Calculated properties

Task: estimate the a dielectric-dependent hybrid+SOC result for a β-Al0.25Ga1.75O3/β-AlGaO3 heterostructure on β-Ga2O3(−201).
Answer: electron barrier from β-Al0.25Ga1.75O3 into β-AlGaO3 0.660 eV, calculated band gap of β-Al0.25Ga1.75O3 5.25 eV and calculated band gap of β-AlGaO3 6.05 eV

Task: estimate the r2SCAN+rVV10 with HSE06 band edges result for P63/mmc K3As(0001) on Pm-3m SrTiO3(110).
Answer: hole barrier from K3As into SrTiO3 3.05 eV and electron barrier from SrTiO3 into K3As 0.439 eV

Task: estimate the r²SCAN result for Ti4Pd (space group I4/mmm).
Answer: ε_misfit (best symmetry-preserving match on diamond(001)) 12.4 %, MCIA on diamond(001) (strain ≤ 2%) 51 Å², epitaxial strain on diamond (001) (best simple symmetry-preserving lattice match) 12.4 % and lattice-mismatch strain for the best simple fit to a diamond(001) substrate 12.4 %

Q: What does r2SCAN+rVV10 with HSE06 band edges give for a film of PtTe2 (0001) on NaInSe2 (10-11) (remark: this method failed a lab check: a barrier's change between two metals on one substrate)?
A: The φBn is 0.475 eV and the φBp is 1.31 eV.